DFT (PBEsol) predicts that CsNa2Bi (space group Pmmn) (-0.5% uniaxial strain along [010]) (remark: without LO-TO splitting) has a highest Γ-point phonon frequency of 178 cm⁻¹.
HSE06 hybrid DFT predicts that In7AlSb8 (space group R3m, No. 160) has a computed bandgap of 0.48 eV.
HSE06 hybrid DFT predicts that TaV2C3 (space group P4/nmm, No. 129) has a density of states within about 0.4 eV of the Fermi energy of 0.388 states/eV per atom.
rVV10 predicts that SnMo3S5Te3 (space group P3m1, No. 156) has a lowest zone-center optical phonon frequency (negative if imaginary) of 14.42 cm⁻¹.
HSE06 hybrid DFT predicts that ScZr3N (space group Pm-3m, No. 221) has a computed bandgap of 0.00 eV.
DFT-LDA gives Co4Pt (space group Immm) (remark: doubtful: it includes the strain energy of another functional's geometry) a heat of formation of 0.04 eV atom⁻¹.
DFT (PBEsol) gives YCuSnSe2S (space group Cc) (+2.4% biaxial strain in the (100) plane, other dimensions held) (remark: doubtful) a static dielectric constant of 32.2.
r2SCAN+SOC gives TiVB4 (space group P6/mmm, No. 191) a density of states within about 0.2 eV of the Fermi energy of 0.307 states/eV per atom.